Calculated properties

According to vdW-DF-C09, HgCuAs in No. 129 (under 1.5 GPa) has a density of states within about 0.2 eV of the Fermi energy of 0.333 states/eV per atom. At the LDA level, B6N5P in Cm shows a calculated band gap of 1.31 eV. At the PET-MAD-S 1.6 (machine-learned potential) level, Ta2CuAl5 in No. 123 shows a wavenumber of the lowest-lying optical phonon at the Brillouin zone centre (negative if imaginary) of 72.23 cm-1. According to PBE, Mg3N2O8 in No. 14 (ε_[001] = -1%, uniaxial) has a first-shell Mg bond distance (max.) of 2.166 Å and an average transverse strain of 0.198 %.